Calculated properties

Q: What does r2SCAN meta-GGA give for the (10-11) MoSi2 surface in No. 180 (C40 structure, 17.0 Å slab, relaxed in the 1×1 cell, a cut that shares one atomic plane's atoms between the two sides, with Si outermost on both sides, for the outermost Si atom) (remark: r2SCAN probably overstates the clean faces' magnetism; treated as a metal, though r2SCAN gives it a small gap)?
A: The outward displacement from the ideal bulk position is -0.11 Å, the magnitude of the lateral shift from the unrelaxed bulk position is 0.56 Å, the QTAIM atomic charge is -0.10 e and the d_min(Si-Si) is 2.38 Å.

Task: estimate the r2SCAN meta-GGA result for Pb substituting for Ti in anatase (TiO2).
Answer: net atomic charge of Pb from Bader analysis, defect charge state 0 2.31 e

Task: estimate the r2SCAN ΔSCF on r2SCAN+rVV10 geometries result for an F atom (bonded to 2 Zn of the surface) of reacted ClF3 (split into ClF2 (on O and Zn) and F (on Zn)) on fluorinated hexagonal (wurtzite) ZnO(10-10) with a surface F density of 11.9 nm⁻² (coverage 0.75 per nm²) (remark: not checked against measurements; the surface is metastable, as it has a lower form; other products may be lower).
Answer: EB(F 1s) minus mean EB of the 3 F bonded to Cl in gaseous ClF3 -1.88 eV, initial-state contribution to the F 1s core-level shift relative to F bonded to Cl in gaseous ClF3, a mean over 3 such atoms -0.13 eV and final-state (screening) contribution to the F 1s binding-energy shift relative to F bonded to Cl in gaseous ClF3, averaged over 3 such atoms -1.75 eV

Q: What does HSE06 + transition-state theory with a kT/h prefactor give for oxygen vacancy near the a-HfO2/a-InGaZn4O7 interface (0.2 Å into the amorphous HfO2 from interface 1, total charge +2, reaction: H in the O vacancy + H on a nearby anion → the vacancy + H2) (remark: one path at one site in one model; the vacancy has moved by the end; may include a change elsewhere in the stack; not checked against measurements)?
A: The log10 k_−1 (k_−1 in s⁻¹, reverse step, ZPE-corrected) at 125 °C is -1.8 and the log10 k_−1 (k_−1 in s⁻¹, reverse step, ZPE-corrected) at 400 °C is 4.4.

Q: What does r2SCAN+rVV10//rev-vdW-DF2 give for SiH3Cl adsorbed on Si-terminated NiSi2(111) precovered with 15.6 Ni per nm² (1.15 nm² cell) (remark: the same calculation in rev-vdW-DF2 missed its lab check on clean surfaces)?
A: The adsorption energy (negative values indicate binding) is -2.18 eV.

Task: estimate the r2SCAN on r2SCAN+rVV10 geometries result for a surface O atom (bonded to H and Hf, and to Ti of the adsorbate; accepting an H bond from O; 0.1 Å above the adsorbate-free surface's top heavy atom) beside intact adsorbed Ti(OiPr)4 on hydroxylated monoclinic HfO2(-111), with 2.3 terminal OH and 2.3 bridging OH per nm² (coverage 0.57 per nm²).
Answer: Bader charge on O in the ground state -1.28 e and O Bader charge (core-hole state, incl. hole charge) -0.84 e

Task: estimate the DLPNO-CCSD(T)/CBS//B3LYP-D4 plus ωB97M-V/SMD solvation result for the aqueous oxidation of the Ga-As bond of Ga(OH)2(H2O)-AsH2 (a cluster model of GaAs) by H2O2 (3 further explicit waters, etchant at 1 mol/L, multistep oxidation) (remark: this method missed its lab check; includes the metal's uptake of water; the metal may hold too few waters).
Answer: Gibbs energy of the first transition state relative to the separated reactants (Ga-O forms, Ga-O breaks and 3 H transfers, 25 °C) 57.0 kJ/mol, Gibbs free energy of the intermediate (bond intact, new non-water ligand on the metal) relative to the separated reactants at 25 °C 10.4 kJ/mol and Gibbs energy of the second transition state relative to the separated reactants (Ga-O forms, As-O forms, Ga-As breaks and O-O breaks, 25 °C) 107.8 kJ/mol

Task: estimate the HSE06 hybrid DFT result for N on O's site next to Zr on Al's site in α-Al2O3 in R-3c (charge -1, spin 1/2, about C1 symmetry, nucleus: N with 3 Al at 1.83 to 1.92 Å and 1 Zr at 2.06 Å, part of the defect, 2.06 Å from the atom with the most spin).
Answer: Np↑ − Np↓ in the atom's PAW sphere -0.009 electrons